First-principles data

## clean monoclinic HfO$_{2}$ ($\bar{1}$11) surface, reaction NH3 → NH2* + H* (dissociative adsorption), 1.31 nm² cell
r2SCAN+rVV10 results
length of the new H-O bond in the product: 1.01 Å
length of the new N-Hf bond in the product: 2.11 Å